DFT results

When the surface reaction HCOOH_ads → CHOH_ads + O_ads on Mo(321) with 3.6 × 10¹⁴ cm⁻² of preadsorbed N(CH3)2 (1.11 nm² cell) is calculated with harmonic transition-state theory on r²SCAN+rVV10//rev-vdW-DF2 (remark: the same calculation in rev-vdW-DF2 missed its lab check on clean surfaces' barriers; any barrier to entering the layer is left out), the log10(s_r) at 300 °C, with s_r the reactive sticking coefficient without blocking by the layer is 0.0.